Task: estimate the transition-state theory on ωB97M-V//r2SCAN+rVV10 result for (cyclopentadienyl)tris(dimethylamido)hafnium adsorbed on a full inhibitor layer of trichloro(propyl)silane (bound by Si(nPr)Cl3 + H* → SiC3H7Cl2* + HCl; 2.5 per nm²) on amorphous HfO₂ with 6.7 OH/nm² (simulation cell cross-section 1.19 nm²) (remark: not checked against measurements; one patch of a glass that a learned potential made; with estimated vibrations).
Answer: Arrhenius parameter Ea of molecular desorption at 250 °C 0.82 eV, common logarithm of k_des in s⁻¹ for the molecularly adsorbed species leaving intact at 150 °C 9.3, common logarithm of k_des in s⁻¹ for the molecularly adsorbed species leaving intact at 250 °C 11.2 and common logarithm of k_des in s⁻¹ for the molecularly adsorbed species leaving intact at 350 °C 12.4

Task: estimate the LAK on r2SCAN geometries result for an O atom (neighbours Zn at 1.98 Å (which has 5 O), In at 2.19 Å (4 O), In at 2.23 Å (6 O), In at 2.29 Å (5 O); 3.08 Å from the defect) at an O vacancy (charge +1; the missing O was bonded to 2 In and 2 Zn; nearest metals Zn at 2.0 Å, In at 2.0 Å, In at 2.1 Å, Zn at 2.2 Å and Zn at 3.1 Å) in amorphous In-Ga-Zn-O (In:Ga:Zn = 5:1:6) (remark: not checked against measurements; a learned potential made the glass; it may ionize in a larger cell; this form is never the stable one in HSE06).
Answer: ¹⁷O a_iso -62.3 MHz, smallest-magnitude principal value of the ¹⁷O hyperfine tensor -50.2 MHz, intermediate-magnitude principal value of the ¹⁷O hyperfine tensor -50.4 MHz and ¹⁷O hyperfine tensor eigenvalue of greatest magnitude -86.3 MHz

Q: What does DFT-r2SCAN give for the (N_{O}–Va_{O}) defect complex in sinoite (disilicon dinitride oxide) (charge -1, Cs symmetry, local vibrational mode: the 2nd highest of 2, in a phonon gap) (remark: the structure may be metastable in r2SCAN; may lie within the host's longitudinal optical band)?
A: The greater of the fractional contributions to the mode kinetic energy from the 2 Si neighbours 1.62 Å away from the N of the defect is 0.27, the kinetic energy fraction of the mode localized on the smaller contributor of the 2 Si neighbors at 1.62 Å from the defect N is 0.27 and the fraction of the mode's kinetic energy localized on the defect's N atom is 0.16.

Task: estimate the HISS result for Pd on Si's site in 4H-SiC (P63mc) (on the hexagonal site of Si, net spin 0 μB at charge +2 and 1 μB at charge +1) (remark: such values missed their lab check).
Answer: luminescence band width at 0 K for capture of an electron by the defect with charge +2 0.36 eV

Task: estimate the DFT-r2SCAN result for wurtzite AlN with Mg on 8.33% of the cation sites and Sn on 8.33% of the cation sites (stress-free, one quasi-random Al40Mg4Sn4N48 cell, single domain) (remark: the same calculation in r2SCAN+rVV10 missed its lab check).
Answer: piezoelectric coefficient d33 6.3 pm/V, piezoelectric coefficient d31 -2.6 pm/V, piezoelectric coefficient d15 -3.1 pm/V and d33,f with in-plane substrate clamping, along c 4.72 pm/V

Task: estimate the DFT-r2SCAN result for an O atom (bonded to 4 Zn; 3.63 Å from the defect) at an O vacancy (charge +2; the missing O was bonded to 1 In and 3 Zn; nearest metals Zn at 1.9 Å, In at 2.6 Å, Zn at 2.7 Å, Zn at 2.7 Å and Zn at 3.1 Å) in amorphous oxide of In and Zn in the atomic ratio 1:3 (remark: such values missed their lab check; a learned potential made the glass).
Answer: ¹⁷O NMR quadrupolar coupling parameter C_Q -2.33 MHz and electric-field-gradient (EFG) asymmetry η 0.49

Q: What does DFT-r2SCAN give for the Σ5 (430)/(100)[001] asymmetric tilt grain boundary in rock-salt TiN (remark: not checked against measurements)?
A: The work of separation per unit area is 2.13 J/m².

Q: What does a collision-limit estimate on PBE0-D3(BJ) with Lindemann falloff give for the gas-phase reaction RuCl2(CO)3 → RuCl2(CO)2 + CO (remark: not checked against measurements)?
A: The log10(k_max / s⁻¹) at 300 °C in 100 Pa N₂, with k_max an upper bound on the rate constant is 3.6.

Task: estimate the r2SCAN+rVV10//rev-vdW-DF2 result for Mo((CH3)3CN)2Cl2 adsorbed on Mo(110) precovered with 6.8 N per nm² (cell cross-section 1.75 nm^2) (remark: the same calculation in rev-vdW-DF2 missed its lab check on clean surfaces; the surface itself rearranges; the layer rearranges into a higher form than its reference, and a lower one may exist; it may split as it lands; an adsorbed state may be short-lived).
Answer: change in E_ads with respect to the pristine surface (positive = less strongly bound) 2.27 eV

Q: What does scalar-relativistic ωB97M-V give for an isolated O⁰–P⁰ atom pair (lowest electronic state obtained, classical binary collision, repulsive part of the potential only, energy in the centre-of-mass frame) (remark: not checked against measurements)?
A: The elastic momentum-transfer cross section Qm at 100 eV is 2.01 Å², the elastic momentum-transfer cross section Qm at 300 eV is 1.13 Å², the elastic momentum-transfer cross section Qm at 1000 eV is 0.463 Å² and the elastic momentum-transfer cross section Qm at 3000 eV is 0.184 Å².

Task: estimate the r2SCAN ΔSCF on HSE06 geometries result for an O atom (bonded to 1 H at 1.01 Å, 1 Zn at 2.05 Å and 2 In at 2.19 to 2.34 Å; bonded to the added H; 4.0 Å into the amorphous In3GaZn2O8 from the interface) at an O vacancy with added 2 H (charge +4; 5.7 Å into the amorphous In3GaZn2O8 from the interface) in a stack of amorphous Al2O3 on amorphous In3GaZn2O8 (remark: atoms' shifts narrowly missed their lab check; one small model of the interface; includes a wider rearrangement of the stack; the passivant doesn't stay bonded at the defect; the defect has rebonded away from its first site).
Answer: O 1s chemical shift from the average binding energy in the bulk-like region of the amorphous In₃GaZn₂O₈ in the absence of the defect 2.29 eV

Task: estimate the transition-state theory on PBE0-D3(BJ) on r2SCAN+rVV10 geometries result for one H2O molecule in TiO₂ in non-crystalline form (remark: not checked against measurements; a learned potential made the glass; for the intact gas, which may also react with the glass; uncertain by an order of magnitude or more; a real film may be far more permeable; in some cells the gas reacts beyond the saddle, or a lower path may be missing, or the gas only turns or shifts at the saddle).
Answer: log10 of the permeability coefficient in mol/(m·s·Pa) at infinite dilution and 200 °C, median over 5 simulation cells -33.0 and log10 of the permeability coefficient in mol/(m·s·Pa) at infinite dilution and 400 °C, median over 5 simulation cells -28.1